DFT results

Formula; System; Method; Remark; EB(Zr 3d5/2) − EB(substrate Zr 3d5/2) [eV]; Initial-state contribution to the Zr 3d5/2 core-level shift relative to the substrate peak [eV]; Final-state (screening) contribution to the Zr 3d5/2 binding energy shift from the substrate line [eV]
hydroxylated monoclinic ZrO2(-111), with 4.5 bridging OH per nm²; "surface Zr atom (bonded to 7 O, and to F of the adsorbate; 1.7 Å below the adsorbate-free surface's top heavy atom) beside intact adsorbed BF3, coverage 0.75 per nm²"; r2SCAN ΔSCF on r2SCAN+rVV10 geometries; "its lab check passed, but had no case like this; a bond of the surface opens; less sure for a transition metal in a compound"; 0.33; 0.20; 0.13